First-principles data

reaction Mo(CO)2(NH3)(g) → Mo(CO)(NH3)(g) + CO(g) | ωB97M-V//ωB97X-D3(BJ) (remark: not checked against measurements; a ground state's spin is unsure) | bond dissociation energy at 0 K 1.70 eV